formula & symmetry & case & functional & result \\
\hline
Ge2P2Te & P-3m1 & sheet, 1 layer & optB88-vdW & density of states within about 0.2 eV of the Fermi energy 0.394 states/eV per atom \\
Nb2MoCN2 (11-20) surface & P-6m2 & 5.9 Å film & rev-vdW-DF2 & density of states within about 0.2 eV of the Fermi energy 0.648 states/eV per atom \\
Ti2CrN3 & Immm & - & r²SCAN & density of states within about 0.2 eV of the Fermi energy 0.346 states/eV per atom; spin polarization P close to the Fermi level -13.75 %; maximum local spin moment 2.519 μB \\
FeCoB & Fmmm & - & LDA (VWN) & density of states within about 0.2 eV of the Fermi energy 0.957 states/eV per atom; spin polarization P close to the Fermi level -21.35 %; maximum local spin moment 1.626 μB \\
RuCoGeSi & - & (100)-oriented slab, about 14 Å thick (on the ordered crystal's own axes), with Pb for the outermost Ge & GGA-PBEsol & density of states within about 0.2 eV of the Fermi energy 0.596 states/eV per atom; spin polarization P close to the Fermi level -6.89 %; maximum local spin moment 0.597 μB \\
PtPdSi2 & Pmn2_1 & - & GGA-PBE & density of states within about 0.2 eV of the Fermi energy 0.233 states/eV per atom \\
TiCu & P4/mmm & - & GGA-PBE & density of states within about 0.2 eV of the Fermi energy 1.051 states/eV per atom; average Fermi velocity 4.221 10⁵ m/s \\
MoReSe4 & Cm & two-dimensional crystal, 1 layer & rev-vdW-DF2 & density of states within about 0.2 eV of the Fermi energy 0.425 states/eV per atom \\
PtPdS4 & P2/m & - & LDA & density of states within about 0.2 eV of the Fermi energy 0.240 states/eV per atom \\
TaNiSi & F-43m & - & WC & density of states within about 0.2 eV of the Fermi energy 0.723 states/eV per atom; average Fermi velocity 3.876 10⁵ m/s \\
CoNiGe2 (010) surface & Pmc2_1 & 6.0 Å film & GGA-PBE & density of states within about 0.2 eV of the Fermi energy 0.475 states/eV per atom \\
MnCo2Ni & Pmm2 & (110) surface, 8.2 Å film & r2SCAN+rVV10 & density of states within about 0.2 eV of the Fermi energy 0.794 states/eV per atom; spin polarization P close to the Fermi level -60.70 %; maximum local spin moment 3.813 μB \\
ordered Ta0.5Nb0.5N (11-20) surface & P-6m2 & 5.9 Å film & r2SCAN+SOC & density of states within about 0.2 eV of the Fermi energy 0.518 states/eV per atom \\
NiPt (10-10) surface & R-3m & 4.6 Å film & LDA & density of states within about 0.2 eV of the Fermi energy 1.929 states/eV per atom; spin polarization P close to the Fermi level -45.03 %; maximum local spin moment 0.804 μB \\
TiNb (100) surface & Cmmm & 4.9 Å film & revPBE+SOC & density of states within about 0.2 eV of the Fermi energy 1.533 states/eV per atom \\
rock-salt VC (001) surface & Fm-3m & 16.6 Å film & GGA-PBE & density of states within about 0.2 eV of the Fermi energy 0.574 states/eV per atom \\